With PBEsol ΔSCF on r2SCAN+rVV10 geometries, we obtain for a surface Hf atom (bonded to 6 O, and to I of the adsorbate; 1.9 Å below the adsorbate-free surface's top heavy atom; one of 2 alike) beside the adsorbed product of the step O-H* + HfI4 → O-HfI3* + HI on hydroxylated m-HfO₂(1̄11) with terminal and bridging OH coverages of 2.3 and 2.3 nm⁻² (adsorbate coverage of 0.76 per nm²) (remark: its lab check passed, but had no case like this; its calibration, in a metal, may not carry over; the product may have lower forms; less sure for a transition metal in a compound) a Hf 4f7/2 binding energy (referenced to the vacuum level of the adsorbate-free surface, calibrated to one measured line) of 20.99 eV.

With B3LYP-D4/C-PCM, we obtain for the SiF₃-NHSiH₃ + N(CH₃)₄⁺/OH⁻ reaction in water (Si–N cleavage, silicon nitride cluster model) (associative reaction path, 1 M etchant as a preformed complex, 3 added explicit waters) (remark: this method missed its lab check; ωB97M-V's Si-N barriers are far below those from measured etch rates) a ΔG(lower → upper point) at T = 25 °C using the barrier-determining pair from ωB97M-V of 62.1 kJ/mol.

Calculations on *CH₂CHC(C)O → *CHCHC(C)O + *H over Ru(101̄5) with RPBE//rev-vdW-DF2 yield an activation energy (Ea) relative to the adsorbed reactant state of 1.09 eV.

Calculations on Lu/Nb co-substituted Pca2₁ ZrO₂ (Lu on 6.25% of cation sites, Nb on 6.25% of cation sites) (zero stress, single Zr₂₈Lu₂Nb₂O₆₄ SQS, single domain, axis 1 ∥ long axis, axis 3 ∥ P (fluorite reference)) with HSE06 (remark: not checked against measurements) yield a piezoelectric strain coefficient d33 of -1.6 pm/V, a piezoelectric strain coefficient d31 of -5.6 pm/V, a piezoelectric strain coefficient d32 of -2.5 pm/V, a piezoelectric strain coefficient d15 of -4.5 pm/V, a piezoelectric strain coefficient d24 of 8.0 pm/V and an effective d33,f of a film clamped by its substrate, along c of -3.76 pm/V.

Calculations on the gas-phase reaction Al(CH3CH2CH2CH2)(CH3)2 → Al(C2H5)(CH3)2 + C2H4 with ωB97M(2)//PBE0-D3(BJ) (remark: not checked against measurements) yield a heat of reaction, ΔH, at 298 K of 106.1 kJ/mol.

With r2SCAN with spin–orbit coupling + Boltzmann transport with a constant mean free path, we obtain for Y₂Ru₃Ge₅ (Ibam) (geometry optimized at the r²SCAN level, axis convention c < a < b) (remark: the same calculation in r2SCAN missed its lab check; the mean Hall coefficient's sign depends on the scattering that is assumed; so anisotropic that a polycrystal's value can lie far from the mean) an ordinary low-field Hall coefficient RH for B ∥ a at 295 K (negative for electrons) of -24.5 ×10⁻¹⁰ m³/C, an ordinary Hall coefficient for B ∥ b and ωcτ ≪ 1 at 295 K (RH < 0 for electrons) of 7.70 ×10⁻¹⁰ m³/C, a weak-field ordinary Hall constant at 295 K for a c-axis field (positive if hole-like) of 2.01 ×10⁻¹⁰ m³/C and a low-field ordinary Hall constant at 295 K, averaged over field directions (positive if hole-like) of -4.93 ×10⁻¹⁰ m³/C.

With harmonic transition-state theory on RPBE//rev-vdW-DF2, we obtain for bond scission in adsorbed CH₂C(O)CHC(CH₂)O yielding CH₂CCHC(CH₂)O* + O* on the Ni/Si termination of NiSi(010) (Miller indices for b < a < c) a 200 °C forward rate constant, log10(k/s⁻¹) of -2.0, a 300 °C forward rate constant, log10(k/s⁻¹) of 0.7, a 400 °C forward rate constant, log10(k/s⁻¹) of 2.6 and a base-10 logarithm of the per-site reverse rate constant in s⁻¹ at 300 °C and unit coverages of -5.4.

With r²SCAN, we obtain for the 24 Zn atoms in amorphous In-Ga-Zn-O (In:Ga:Zn = 1:3:2) (quenched structure 2, no defects) (remark: not checked against measurements; a learned potential made the glass) a standard deviation of per-atom Zn 1s binding-energy shifts in the initial-state approximation of 0.30 eV, a lowest Zn 1s binding energy relative to the mean over Zn atoms (initial state) of -0.52 eV and a max. initial-state Zn 1s BE shift (vs. the mean of these Zn atoms) of 0.54 eV.